Calculated properties

| Compound | System | Theory | Remark | Surface-normal component of the infrared intensity per cell [km/mol] |
|---|---|---|---|---|
| α-cristobalite SiO₂(101) with a single-silanol density of 4.9 nm⁻² | band of the Si-O stretch of O bonded to La and Si (the higher in wavenumber of 2 such; one mode per cell) at the reacting site before the step La-O-H* + HfCl4 → La-O-HfCl3* + HCl (earlier: LaCp3 binds at O-H and loses Cp as CpH, then H2O replaces the grafted group's Cp with OH, releasing CpH (twice)), simulation cell of 1.6 nm² | r2SCAN+rVV10 | not checked against measurements; other bonds also changed, which the equation doesn't show | 470 |
| otherwise clean Si(001)-2×1 | band of the Si-H stretch of SiH bonded to three Si (one mode per cell) at the reacting site before the step Br* + H* → HBr(g) (at the two atoms of one dimer (Si-Br and Si-H)), 2.4 nm² cell | rev-vdW-DF2 | not checked against measurements | 11 |
| β-Si3N4(0001) with 6.0 OH and 6.0 NH per nm² | band of the bend of OH bonded to Si (4 modes per cell) at the reacting site before the step O-H* + Hf(NMe2)4 → O-Hf(NMe2)3* + HNMe2, 1.5 nm² cell | PBEsol | not checked against measurements | 100 |